| compound | symmetry | system | method | average volume per atom [A^3/atom] |
|---|---|---|---|---|
| Hg₂Zn₃Se₄Te | No. 160 | under 6 GPa pressure | BEEF-vdW | 25 |